{"compound": "InGaZnO4", "space_group": "P2/m, No. 10", "system": "substitutional rhodium impurity at the gallium site, Ga and Zn ordered in rows, charge +1, spin 1/2, about Cs symmetry, nucleus: In with 6 O at 2.16 to 2.23 Å, 4.98 Å from the atom with the most spin, mean of 2 alike", "method": "DFT-HSE06", "indium-115 quadrupole coupling constant eQV_zz/h [MHz]": 189, "η_EFG": 0.47, "net unpaired spin inside the atomic Voronoi polyhedron [electrons]": 0.000}
{"compound": "amorphous Si40O70 cell representing SiOₓ at x = 1.75", "system": "reaction Si-O + NH3 → Si-NH2 + H-O of one molecule with one Si-O bond, at one 1.61 Å bond picked as typical, with the attacked Si bonded to 4 O, and the leaving O to 2 Si at an angle of 142° to the bond", "method": "PBE0-D3(BJ) on r2SCAN+rVV10 geometries", "remark": "barely checked against measurements; the glass is a bond-switching model; probably about 0.2 eV too low, to judge by coupled cluster on molecules", "ETS (vs. free gas + empty glass) [eV]": 1.64}
{"compound": "3R-stacked bilayer WS2 (AbA BcB)", "system": "sites lettered from the bottom, anions in capitals, doped by two symmetric gates, carriers at 300 K, atoms held fixed", "method": "r2SCAN+rVV10", "remark": "not checked against measurements", "carrier fraction in layer 1 (counted from the bottom) at 0.3×10¹³ cm⁻² electron doping": 0.74, "carrier fraction in layer 2 (counted from the bottom) at 0.3×10¹³ cm⁻² electron doping": 0.26, "carrier fraction in layer 1 (counted from the bottom) at 1×10¹³ cm⁻² electron doping": 0.63, "carrier fraction in layer 2 (counted from the bottom) at 1×10¹³ cm⁻² electron doping": 0.37, "carrier fraction in layer 1 (counted from the bottom) at 3×10¹³ cm⁻² electron doping": 0.56, "carrier fraction in layer 2 (counted from the bottom) at 3×10¹³ cm⁻² electron doping": 0.44}
{"compound": "the reaction CH2C(O)O* → CHC(O)O* + H* on Mo(321)", "method": "rev-vdW-DF2", "remark": "this method missed its lab check", "forward activation barrier from the adsorbed reactant [eV]": 0.58}
{"compound": "AuMe3(PMe3) adsorbed on α-cristobalite SiO2(101) with 4.9 single silanols per nm²", "system": "coverage 0.61 per nm², intact", "method": "r2SCAN+rVV10", "remark": "this method missed its lab check", "adsorption energy E_ads (negative = exothermic) [eV]": -0.99}
{"compound": "combined attack of HF and H3O⁺ in water that cleaves the Sn–N bond of the oxidized tin nitride surface model Sn(OH)3-NHSn(OH)3", "system": "3 further explicit waters, etchant at 1 mol/L, its parts already together, a path on which the metal first binds the new group", "method": "LC-ωPBE-D3(BJ)/SMD//B3LYP-D4", "remark": "this method missed its lab check; the change with temperature is unreliable; the metal has fewer neighbors than in many solids, so may react far more easily than its film; the metal may hold too few waters; ωB97M-V's barriers on metals are below measured ones; forms with a further bridge, which can be much lower, were left out", "lg(k/s⁻¹) per bond from Eyring theory at 80 °C and c(preassociated etchant) = 1 mol/L": 0.5}
{"compound": "wurtzite Ga0.75Sc0.25N with Y on 4.17% of the cation sites", "system": "stress-free, one quasi-random Ga34Sc12Y2N48 cell, single domain", "method": "DFT-r2SCAN", "remark": "the same calculation in r2SCAN+rVV10 missed its lab check", "d33 [pm/V]": 10.5, "d31 [pm/V]": -4.1, "d15 [pm/V]": -3.4, "d33,f of a substrate-clamped film along the c axis [pm/V]": 6.56}
{"compound": "Si(110) with H termination away from the reaction site", "system": "reaction PH2C(CH3)3(g) → PHC(CH3)3* + H* (dissociative adsorption) at two bonded surface atoms (bare Si and bare Si), 1.25 nm² cell", "method": "r2SCAN+rVV10", "zero-point vibrational contribution to the activation energy out of the adsorbed precursor state [eV]": -0.11, "ZPE(TS) − ZPE(separated reactants) [eV]": -0.06, "ZPE contribution to the adsorption energy of the precursor state before reaction [eV]": 0.05, "zero-point vibrational energy (ZPVE) correction to the reaction energy of the product relative to the separated reactants [eV]": 0.01}
{"compound": "the gas-phase dissociative ionization e⁻ + Si(nBu)Cl3 → SiCl3⁺ + nBu + 2 e⁻", "method": "ωB97M-V//ωB97X-D3(BJ)", "remark": "not checked against measurements", "thermodynamic threshold energy at 0 K [eV]": 11.73}
{"compound": "Si-terminated bare CoSi2(111) surface (outermost trilayer Si-Co-Si)", "system": "Cl atom (in Cl3Ge; bonded to Ge; one of 2 alike) of reacted GeCl4 (split into Cl3Ge (on Co and Si) and Cl (on Co and Si)), coverage 0.91 per nm²", "method": "RPBE ΔSCF on r2SCAN+rVV10 geometries", "remark": "its lab check passed, but had no case like this; other products may be lower", "Cl 2p3/2 core-level binding energy relative to EF (calibrated against one experimental peak) [eV]": 198.51}
{"compound": "Y-substituted polar orthorhombic HfO2 with Y on 6.25% of cation sites and 1.56% of the O sites vacant to compensate it", "system": "(001) film at +2% biaxial strain, one quasi-random Hf30Y2O63 cell, single domain, axis 1 the long one and 3 along the polarization as counted from fluorite", "method": "DFT-PBEsol", "remark": "not checked against measurements", "elastic stiffness C44 [GPa]": 80, "elastic stiffness C55 [GPa]": 62, "elastic stiffness C66 [GPa]": 98}
{"compound": "gaseous WFCl⁻", "system": "quartet, anion of: chlorofluorotungsten", "method": "r2SCAN-D4//ωB97X-D3(BJ)", "remark": "a ground state's spin is unsure", "electronic energy difference (sextet minus quartet) [eV]": -0.02}
{"compound": "amorphous oxide of In and Zn in the atomic ratio 1:5", "system": "O atom (bonded to 1 In and 3 Zn; 3.17 Å from the defect) at interstitial H (charge -1; as H on metal; nearest metals Zn at 1.7 Å, Zn at 1.7 Å, In at 2.7 Å, In at 3.0 Å and Zn at 3.0 Å)", "method": "DFT-r2SCAN", "remark": "such values missed their lab check; a learned potential made the glass; usually not the lowest form at this charge", "C_Q (e²qQ/h) of ¹⁷O [MHz]": -0.50, "quadrupolar asymmetry": 0.68}
{"compound": "extra In atom in ordinary-density amorphous SiO2 built by bond switching", "system": "mean over cells' lowest sites", "method": "DD-PBE0 on r2SCAN geometries", "remark": "not checked against measurements; the glass is a bond-switching model", "(2+/3+) CTL above the VBM [eV]": 2.55, "(+/2+) CTL above the VBM [eV]": 2.57, "(0/+) CTL above the VBM [eV]": 7.74}
{"compound": "gaseous Zn(acac)", "system": "name: (acetylacetonato)zinc", "method": "binary-encounter-Bethe (BEB) theory on Hartree-Fock orbitals with an ωB97M-V threshold", "remark": "not checked against measurements", "8 eV total electron ionisation (EI) cross-section [Å²]": 0.119, "10 eV total electron ionisation (EI) cross-section [Å²]": 0.602, "12 eV total electron ionisation (EI) cross-section [Å²]": 1.25, "15 eV total electron ionisation (EI) cross-section [Å²]": 2.36, "20 eV total electron ionisation (EI) cross-section [Å²]": 5.26, "30 eV total electron ionisation (EI) cross-section [Å²]": 10.1}
{"compound": "gaseous Al(OSi(CH3)(OSiH3)2)(CH3)2", "method": "ωB97X-D3(BJ)", "μ [D]": 1.23}
{"compound": "atomic H adsorbed on Si-terminated C54-TiSi2(111) precovered with 17.6 Ti per nm²", "system": "1.36 nm² cell", "method": "rev-vdW-DF2", "remark": "this method missed its lab check on clean surfaces; the program warned about an electronic state", "formation energy E_f with respect to gaseous H2 [eV]": -0.91, "adsorption energy difference from the bare surface (positive if weaker) [eV]": -0.65}
{"compound": "H interstitial in a stack of monoclinic ZrO2(010) between two TiN(001) electrodes", "system": "1.9 Å from the electrode's outer plane at interface 1, 9.2×10¹³ per cm²", "method": "LAK", "remark": "one site in one model; the defect moves or rebonds away from this site", "change in the electrode's Bader electron count caused by the defect": -0.37, "Bader charge on H [e]": -0.70}
{"compound": "reaction of H3O⁺(aq) with the SiO2 model cluster Si(OH)3-OSi(OH)3 that hydrolyzes the Si–O bond", "system": "4 further explicit waters, etchant at 1 mol/L, associative path", "method": "LC-ωPBE-D3(BJ)/SMD//B3LYP-D4", "remark": "this method missed its lab check; probably too high, as the hydronium must stay beside the bond", "G(product complex) − G(separated reactants) at 25 °C [kJ/mol]": 36.7}
{"compound": "WSe2 (2H, freestanding monolayer, 4% biaxial tension) with Nb in place of one W atom", "method": "r2SCAN+rVV10+SOC", "remark": "a carrier spreads over the cell; such values missed their lab check", "acceptor ionization energy (−/0) [eV]": 0.37, "(−/0) CTL below the CBM [eV]": 0.59, "vacuum-aligned ε(0/-1) [eV]": -4.89}
{"compound": "gaseous ZrOF2⁺", "system": "doublet, cation of: difluorooxozirconium", "method": "ωB97X-D3(BJ)", "zero-point energy [eV]": 0.167}
{"compound": "gaseous MgCpH⁻", "system": "doublet, anion of: (cyclopentadienyl)hydridomagnesium", "method": "ωB97X-D3(BJ)", "remark": "more diffuse functions might bind the anion more; the ion is at best metastable", "Hirshfeld charge on Mg [e]": -0.04, "Hirshfeld (stockholder) charge of coordinated cyclopentadienyl [e]": -0.66, "charge from Hirshfeld population analysis on the lone H bound to the central Mg [e]": -0.30, "Hirshfeld spin population on the Mg atom": 0.67, "Hirshfeld spin population on the Cp ligand": 0.27, "Hirshfeld spin on the terminal H bound directly to the central Mg": 0.06}
{"compound": "bare TiN(100)", "system": "reaction Mo(NtBu)2(NMe2)2 → Mo(NtBu)2(NMe2)* + NMe2* (Mo(NtBu)2(NMe2)2 = bis(tert-butylimido)bis(dimethylamido)molybdenum) at a full inhibitor layer of aniline (bound by aniline → C6H6N* + ½ H2; 4.5 per nm²), less one molecule per cell,, 1.78 nm² cell, gas at 10 Pa", "method": "transition-state theory on optB88-vdW//r2SCAN+rVV10", "remark": "not checked against measurements; a higher saddle may lie on the way; from a constrained structure, not a true saddle; other bonds change too; the inhibitors move aside, over an unknown barrier; with estimated vibrations", "log10 of the net rate per site in s⁻¹ at 150 °C, for this reaction in the absence of competing ones": -33.0, "log10 of the net rate per site in s⁻¹ at 250 °C, for this reaction in the absence of competing ones": -28.1, "log10 of the net rate per site in s⁻¹ at 350 °C, for this reaction in the absence of competing ones": -24.8}
{"compound": "a parallel bilayer of H-MoTe2 sliding from AbA BcB to AbA CaC stacking", "system": "at -2% biaxial strain, sites lettered from the bottom, anions in capitals", "method": "DFT (LDA)", "remark": "not checked against measurements", "C11 component of the monolayer's 2D stiffness tensor [N/m]": 113.6, "C12 component of the monolayer's 2D stiffness tensor [N/m]": 22.4}